| compound | space group | system | functional | remark | result |
|---|---|---|---|---|---|
| ZnAlAsS | R3m | - | DFT (PBEsol) | doubtful | mean electronic relative permittivity 7.744; long-wavelength refractive index (mean over directions) 2.783 |
| ScHfN2 | P63/mmc | - | PET-OMat-S (machine-learned potential) | - | volume 11.7 Å³ per atom |
| TeTi2 | P63/mmc | - | HISS | - | volume 19.5 Å³ per atom |
| GaIn2N6Sc3 | P3m1 | - | PET-MAD-S 1.6+D3(BJ) (machine-learned potential) | - | volume 14.1 Å³ per atom |
| Cd2Hg3S3Se2 | Imm2 | -1.2% biaxial strain in the (001) plane | r2SCAN meta-GGA | - | longest distance from Hg to its first shell of neighbours 2.659 Å; strain normal to the (001) plane 1.813 % |
| TiNbCoAl5 | P4/mmm | - | HSE06 hybrid DFT | doubtful: it includes the strain energy of another functional's geometry | formation energy -0.23 eV per atom |
| Sn2Zn | Fm-3m | - | AM05 | doubtful: the k-mesh, or the interpolation on it, may be too coarse | density of states within about 0.2 eV of the Fermi level 0.173 states/eV per atom; mean Fermi velocity 6.645 10⁵ m/s |
| AgLiS | Cmme | - | DFT (PBEsol) | - | formation energy -0.71 eV per atom |
| Ge2NbSb2Zr | P4mm | -1% biaxial strain in the (001) plane | r2SCAN meta-GGA | - | lattice constant a 3.735 Å; lattice constant c 8.528 Å; density 7.994 g/cm³; mean distance to the nearest neighbour 2.788 Å; shortest distance from Ge to its first shell of neighbours 2.641 Å; longest distance from Ge to its first shell of neighbours 2.862 Å |
| delta-AuSn | - | -1.2% biaxial strain in the (0001) plane | DFT (PBEsol) | without LO-TO splitting | highest zone-center phonon frequency 158 cm⁻¹ |
| AlInZn3 | P63mc | - | DFT (PBEsol) | - | lowest optical phonon at the zone centre (negative if imaginary) 11.86 cm⁻¹ |
| NiAuAg2 | R3m | - | AM05 | doubtful: it includes the strain energy of another functional's geometry | formation energy 0.15 eV per atom |